Computed values

Crystal, System, Theory, Remark, Result
H3O⁺-assisted hydrolysis of In(OH)2(H2O)–NHIn(OH)2(H2O) (a cluster mimicking InN) at the In–N bond in water, "1 M etchant, +3 explicit H2O, hydrolytic cleavage", LC-ωPBE-D3(BJ)/SMD//B3LYP-D4, "this method missed its lab check; the metal has fewer neighbors than in many solids, so may react far more easily than its film; the metal may hold too few waters; ωB97M-V's barriers on metals are below measured ones; forms with a further bridge, which can be much lower, were left out", "Gibbs free energy barrier at 25 °C (largest rise from the reactants or any preceding minimum) 78.5 kJ/mol; log10 k (Eyring, per bond, k in s⁻¹, 25 °C, 1 M etchant) -1.0"
the aqueous cleavage of the Si-N bond of Si(OH)3-NH2 (a cluster model of silicon nitride) by F⁻, "1 further explicit water, etchant at 1 mol/L, associative path", ωB97M-V/SMD//B3LYP-D4, "this method missed its lab check; with so few waters the separated reactants lie too high, so the etchant seems too reactive; ωB97M-V's Si-N barriers are far below those from measured etch rates", "Gibbs free energy barrier at 25 °C (largest rise from the reactants or any preceding minimum) 24.7 kJ/mol; log10 k (Eyring, per bond, k in s⁻¹, 25 °C, 1 M etchant) 8.5"
"breaking of the In-N bond in a cluster model of InN, In(OH)2(H2O)-NH2, on reaction with HF in the aqueous phase", "explicit solvation by 3 further H2O, 1 mol dm⁻³ etchant, mechanism in which the metal first coordinates the new ligand", r2SCAN-D4/SMD//B3LYP-D4, "this method missed its lab check; the metal has fewer neighbors than in many solids, so may react far more easily than its film; the metal may hold too few waters; ωB97M-V's barriers on metals are below measured ones", "Gibbs free energy barrier at 25 °C (largest rise from the reactants or any preceding minimum) 51.9 kJ/mol; log10 k (Eyring, per bond, k in s⁻¹, 25 °C, 1 M etchant) 3.7"
H3O⁺-assisted hydrolysis of Si(OSiH3)2(OH)–CH3 (a cluster mimicking low-k organosilica) at the Si–C bond in water, "microsolvated by 3 extra waters, 1 mol/L etchant, direct reaction without forming an adduct, not the most favorable path found", LC-ωPBE-D3(BJ)/SMD//B3LYP-D4, "this method missed its lab check; rough, as a constrained structure stands in for a saddle; probably too high, as the hydronium must stay beside the bond", Gibbs free energy barrier at 25 °C (largest rise from the reactants or any preceding minimum) 194.7 kJ/mol
the aqueous cleavage of the Si-P bond of SiH2(OH)-PH2 (a cluster model of phosphorus-doped silicon) by F⁻, "3 further explicit waters, etchant at 1 mol/L, associative path", r2SCAN-D4/SMD//B3LYP-D4, this method missed its lab check, "Gibbs free energy barrier at 25 °C (largest rise from the reactants or any preceding minimum) 39.1 kJ/mol; log10 k (Eyring, per bond, k in s⁻¹, 25 °C, 1 M etchant) 5.9"
cleavage of the Ge-H bond in Ge(GeH3)(OH)2-H (Ge cluster model) by aqueous HF2⁻, "plus 3 explicit H2O, etchant conc. 1 M, proceeding associatively", ωB97M-V/C-PCM//B3LYP-D4, this method missed its lab check; ωB97M-V's barriers for Ge and SiGe are far above those from measured etch rates, "Gibbs free energy barrier at 25 °C (largest rise from the reactants or any preceding minimum) 110.8 kJ/mol; log10 k (Eyring, per bond, k in s⁻¹, 25 °C, 1 M etchant) -6.6"
the aqueous cleavage of the Si-N bond of Si(OH)3-NHSiF3 (a cluster model of silicon nitride) by H3PO4, "3 further explicit waters, etchant at 1 mol/L, associative path", ωB97M-V/SMD//B3LYP-D4, this method missed its lab check; ωB97M-V's Si-N barriers are far below those from measured etch rates, "Gibbs free energy barrier at 25 °C (largest rise from the reactants or any preceding minimum) 69.7 kJ/mol; log10 k (Eyring, per bond, k in s⁻¹, 25 °C, 1 M etchant) 0.6; Eyring log(k2/M⁻¹ s⁻¹) per bond at 25 °C and infinite dilution 0.6"
aqueous cleavage of the Si-O bond of Si(CH3)3-OSiH3 (a cluster model of a low-k organosilicate) by water (helped by acetic acid), "1 M etchant, +3 explicit H2O, direct reaction, no adduct formed", ωB97M-V/SMD//B3LYP-D4, this method missed its lab check, "Gibbs free energy barrier at 25 °C (largest rise from the reactants or any preceding minimum) 101.2 kJ/mol; log10 k (Eyring, per bond, k in s⁻¹, 25 °C, 1 M etchant) -4.9; Eyring log(k2/M⁻¹ s⁻¹) per bond at 25 °C and infinite dilution -4.9"
oxidation of the Ge–H bond in the Ge cluster model GeH(GeH3)F-H by peracetic acid in aqueous solution, "3 extra explicit H2O, [etchant] = 1 M, multistep oxidation pathway", ωB97M-V/C-PCM//B3LYP-D4, "this method missed its lab check; B3LYP-D4 and ωB97M-V disagree, so the saddle may be misplaced; probably too high, as this functional overestimates saddles with a long O-O bond; ωB97M-V's barriers for Ge and SiGe are far above those from measured etch rates", "Gibbs free energy barrier at 25 °C (largest rise from the reactants or any preceding minimum) 135.5 kJ/mol; log10 k (Eyring, per bond, k in s⁻¹, 25 °C, 1 M etchant) -11.0"
aqueous cleavage of the Ge-O bond of Ge(OH)3-OSiH3 (a cluster model of SiGe's oxide) by acetic acid, "3 added explicit waters, c(etchant) = 1 mol/L, associative path instead of the lowest path located", ωB97M-V/C-PCM//B3LYP-D4, this method missed its lab check, Gibbs free energy barrier at 25 °C (largest rise from the reactants or any preceding minimum) 73.5 kJ/mol
HF-assisted hydrolysis of the Si-Br bond of SiH(SiH3)2-Br (cluster model of halogen-etched Si) in water, "microsolvated by 3 extra waters, 1 mol/L etchant, direct reaction without forming an adduct, not the most favorable path found", ωB97M-V/SMD//B3LYP-D4, this method missed its lab check, Gibbs free energy barrier at 25 °C (largest rise from the reactants or any preceding minimum) 50.0 kJ/mol
oxidation of the Si–Ge bond in SiGe (modeled as a SiH2(GeH3)-GeH3 cluster) by H2O2 together with F⁻ in aqueous solution, "3 more explicit waters, c(etchant) = 1 mol/L, etchant preassembled, oxidation in multiple steps", LC-ωPBE-D3(BJ)/SMD//B3LYP-D4, this method missed its lab check; ωB97M-V's barriers for Ge and SiGe are far above those from measured etch rates, Gibbs free energy barrier at 25 °C (largest rise from the reactants or any preceding minimum) 129.2 kJ/mol; base-10 logarithm of the per-bond Eyring rate in s⁻¹ at 25 °C and a pre-associated etchant concentration of 1 mol L⁻¹ -9.8
H3O⁺-assisted hydrolysis of Si(OSiH3)2(OH)–OSiH3 (a cluster mimicking SiO2) at the Si–O bond in water, "plus 3 explicit H2O, etchant conc. 1 M, proceeding associatively", PBE0-D3(BJ)/SMD//B3LYP-D4, "this method missed its lab check; probably too high, as the hydronium must stay beside the bond", "Gibbs free energy barrier at 25 °C (largest rise from the reactants or any preceding minimum) 90.5 kJ/mol; log10 k (Eyring, per bond, k in s⁻¹, 25 °C, 1 M etchant) -3.1"
the aqueous cleavage of the Si-O bond of Si(CH3)2(OH)-OH (a cluster model of a low-k organosilicate) by HF2⁻, "3 further explicit waters, etchant at 1 mol/L, an alternative to the lowest path found, associative path", ωB97M-V/C-PCM//B3LYP-D4, this method missed its lab check, Gibbs free energy barrier at 25 °C (largest rise from the reactants or any preceding minimum) 72.8 kJ/mol
aqueous cleavage of the Sb-O bond of Sb(OH)2-OSb(OH)2 (a cluster model of the native oxide of a III-V compound of Sb) by HF with H3O⁺, "1 M pre-complexed etchant, +3 explicit H2O, associative route", ωB97M-V/C-PCM//B3LYP-D4, "this method missed its lab check; rough, as its top isn't a saddle", Gibbs free energy barrier at 25 °C (largest rise from the reactants or any preceding minimum) 47.7 kJ/mol; base-10 logarithm of the per-bond Eyring rate in s⁻¹ at 25 °C and a pre-associated etchant concentration of 1 mol L⁻¹ 4.4
the aqueous cleavage of the Si-N bond of Si(NH2)2(OH)-NHSiH3 (a cluster model of silicon nitride) by HCl, "3 further explicit waters, etchant at 1 mol/L, its parts already together, an alternative to the lowest path found, associative path", r2SCAN-D4/SMD//B3LYP-D4, this method missed its lab check; ωB97M-V's Si-N barriers are far below those from measured etch rates, Gibbs free energy barrier at 25 °C (largest rise from the reactants or any preceding minimum) 102.7 kJ/mol
the aqueous oxidation of the Si-Si bond of Si(OH)3-SiH3 (a cluster model of silicon) by H2O2 with NH3, "3 further explicit waters, etchant at 1 mol/L, its parts already together, multistep oxidation", r2SCAN-D4/SMD//B3LYP-D4, this method missed its lab check, Gibbs free energy barrier at 25 °C (largest rise from the reactants or any preceding minimum) 41.0 kJ/mol; base-10 logarithm of the per-bond Eyring rate in s⁻¹ at 25 °C and a pre-associated etchant concentration of 1 mol L⁻¹ 5.6
rupture of the Si–O linkage of Si(OSiH3)2F-OSiH3 (a molecular model of SiO2) on attack by HF together with H3PO4 in water, "1 M pre-complexed etchant, +3 explicit H2O, associative route", PBE0-D3(BJ)/SMD//B3LYP-D4, this method missed its lab check, Gibbs free energy barrier at 25 °C (largest rise from the reactants or any preceding minimum) 64.4 kJ/mol; base-10 logarithm of the per-bond Eyring rate in s⁻¹ at 25 °C and a pre-associated etchant concentration of 1 mol L⁻¹ 1.5
aqueous cleavage of the Si-H bond of Si(OSiH3)(SiH3)(OH)-H (a cluster model of silicon with oxygen) by HF2⁻, "plus 3 explicit H2O, etchant conc. 1 M, proceeding associatively", ωB97M-V/SMD//B3LYP-D4, this method missed its lab check, "Gibbs free energy barrier at 25 °C (largest rise from the reactants or any preceding minimum) 42.9 kJ/mol; log10 k (Eyring, per bond, k in s⁻¹, 25 °C, 1 M etchant) 5.3; Eyring log(k2/M⁻¹ s⁻¹) per bond at 25 °C and infinite dilution 5.3"
B-O bond-breaking reaction in wet etching of borosilicate glass (modeled as a B(OH)F-OSi(OH)3 cluster) by aqueous H3PO4, "3 added explicit waters, c(etchant) = 1 mol/L, associative path instead of the lowest path located", PBE0-D3(BJ)/SMD//B3LYP-D4, this method missed its lab check, Gibbs free energy barrier at 25 °C (largest rise from the reactants or any preceding minimum) 50.9 kJ/mol
breaking of the Si-N bond of the SiN_x model cluster Si(NHSiH3)2F-NHSiH3 by the HF/H3O⁺ pair in water, "1 M pre-complexed etchant, +3 explicit H2O, associative route", PBE0-D3(BJ)/SMD//B3LYP-D4, this method missed its lab check; ωB97M-V's Si-N barriers are far below those from measured etch rates, Gibbs free energy barrier at 25 °C (largest rise from the reactants or any preceding minimum) 38.7 kJ/mol; base-10 logarithm of the per-bond Eyring rate in s⁻¹ at 25 °C and a pre-associated etchant concentration of 1 mol L⁻¹ 6.0
the aqueous cleavage of the W-O bond of WO2(OH)-OWO2OH (a cluster model of WO3) by HF with H3O⁺, "3 further explicit waters, etchant at 1 mol/L, its parts already together, a path on which the metal first binds the new group", r2SCAN-D4/SMD//B3LYP-D4, "this method missed its lab check; the metal has fewer neighbors than in many solids, so may react far more easily than its film; the metal may hold too few waters; ωB97M-V's barriers on metals are below measured ones; forms with a further bridge, which can be much lower, were left out", Gibbs free energy barrier at 25 °C (largest rise from the reactants or any preceding minimum) 52.8 kJ/mol; base-10 logarithm of the per-bond Eyring rate in s⁻¹ at 25 °C and a pre-associated etchant concentration of 1 mol L⁻¹ 3.5
aqueous-phase oxidation of GeH2(SiH3)-SiH3 (a cluster representing SiGe) at the Ge-Si bond by the HO2⁻ ion, "2 extra explicit H2O, [etchant] = 1 M, multistep oxidation pathway", LC-ωPBE-D3(BJ)/SMD//B3LYP-D4, this method missed its lab check; ωB97M-V's barriers for Ge and SiGe are far above those from measured etch rates, "Gibbs free energy barrier at 25 °C (largest rise from the reactants or any preceding minimum) 74.1 kJ/mol; log10 k (Eyring, per bond, k in s⁻¹, 25 °C, 1 M etchant) -0.2"
"aqueous cleavage of the Si-C bond of Si(OH)3-C2H5 (a cluster model of a low-k film, as made or after a plasma) by F⁻", "plus 3 explicit H2O, etchant conc. 1 M, proceeding associatively", LC-ωPBE-D3(BJ)/SMD//B3LYP-D4, this method missed its lab check, "Gibbs free energy barrier at 25 °C (largest rise from the reactants or any preceding minimum) 184.8 kJ/mol; log10 k (Eyring, per bond, k in s⁻¹, 25 °C, 1 M etchant) -19.6"
"aqueous cleavage of the Si-C bond of Si(OH)3-CH=CH2 (a cluster model of a low-k film, as made or after a plasma) by HF", "plus 3 explicit H2O, etchant conc. 1 M, proceeding associatively", ωB97M-V/SMD//B3LYP-D4, this method missed its lab check, "Gibbs free energy barrier at 25 °C (largest rise from the reactants or any preceding minimum) 135.8 kJ/mol; log10 k (Eyring, per bond, k in s⁻¹, 25 °C, 1 M etchant) -11.0; Eyring log(k2/M⁻¹ s⁻¹) per bond at 25 °C and infinite dilution -11.0"
"aqueous cleavage of the In-O bond of In(OH)2(H2O)-OGa(OH)2(H2O) (a cluster model of an oxide of In, Ga, Zn or Sn, such as IGZO or ITO) by HCl", "extra explicit H2O: 3, etchant: 1 mol/L, preassociated, pathway: metal binds incoming ligand first", LC-ωPBE-D3(BJ)/SMD//B3LYP-D4, "this method missed its lab check; the metal has fewer neighbors than in many solids, so may react far more easily than its film; the metal may hold too few waters; ωB97M-V's barriers on metals are below measured ones; forms with a further bridge, which can be much lower, were left out", Gibbs free energy barrier at 25 °C (largest rise from the reactants or any preceding minimum) 39.6 kJ/mol; base-10 logarithm of the per-bond Eyring rate in s⁻¹ at 25 °C and a pre-associated etchant concentration of 1 mol L⁻¹ 5.9
"aqueous oxidation of the Si-Si bond of SiH-Si at a corner of a ten-atom cage cut from silicon and capped with H, as on a (111) face (a cluster model of silicon) by HO2⁻", "3 extra explicit H2O, [etchant] = 1 M, multistep oxidation pathway", LC-ωPBE-D3(BJ)/SMD//B3LYP-D4, this method missed its lab check, "Gibbs free energy barrier at 25 °C (largest rise from the reactants or any preceding minimum) 71.7 kJ/mol; log10 k (Eyring, per bond, k in s⁻¹, 25 °C, 1 M etchant) 0.2"
the aqueous cleavage of the Si-N bond of Si(NH2)3-NHCH3 (a cluster model of SiCN) by water (helped by H3PO4), "3 further explicit waters, etchant at 1 mol/L, an alternative to the lowest path found, associative path", LC-ωPBE-D3(BJ)/SMD//B3LYP-D4, this method missed its lab check; ωB97M-V's Si-N barriers are far below those from measured etch rates, Gibbs free energy barrier at 25 °C (largest rise from the reactants or any preceding minimum) 54.6 kJ/mol
aqueous cleavage of the Ga-N bond of [Ga(OH)3-NH2]⁻ (a cluster model of GaN in an alkali) by F⁻, "+3 explicit H₂O, c(etchant) = 1 mol/L, metal first coordinates the entering group, alternative to the most favorable path found", ωB97M-V/C-PCM//B3LYP-D4, "this method missed its lab check; continuum solvation is poor at so high a charge; the metal has fewer neighbors than in many solids, so may react far more easily than its film; the metal may hold too few waters; ωB97M-V's barriers on metals are below measured ones", Gibbs free energy barrier at 25 °C (largest rise from the reactants or any preceding minimum) 49.8 kJ/mol
hydrolysis of the Si–C bond in SiF3-CH2SiH3 (a cluster model of SiC or SiCO) by water in aqueous solution, "3 additional explicit water molecules, pure water, associative mechanism", PBE0-D3(BJ)/SMD//B3LYP-D4, this method missed its lab check, Gibbs free energy barrier at 25 °C (largest rise from the reactants or any preceding minimum) 146.0 kJ/mol; log10 of the per-bond transition state theory rate in s⁻¹ at 25 °C in pure H2O -12.8
the aqueous cleavage of the Si-F bond of Si(OH)F2-F by OH⁻, "3 further explicit waters, etchant at 1 mol/L, an alternative to the lowest path found, associative path", r2SCAN-D4/SMD//B3LYP-D4, this method missed its lab check, Gibbs free energy barrier at 25 °C (largest rise from the reactants or any preceding minimum) 42.3 kJ/mol
"attack of HF2⁻, accompanied by NH4⁺, that cleaves the Si–O bond of Si(OSiH3)3-OH (a molecular model of SiO2) in water", "1 M pre-complexed etchant, +3 explicit H2O, associative route", LC-ωPBE-D3(BJ)/SMD//B3LYP-D4, this method missed its lab check, Gibbs free energy barrier at 25 °C (largest rise from the reactants or any preceding minimum) 56.2 kJ/mol; base-10 logarithm of the per-bond Eyring rate in s⁻¹ at 25 °C and a pre-associated etchant concentration of 1 mol L⁻¹ 2.9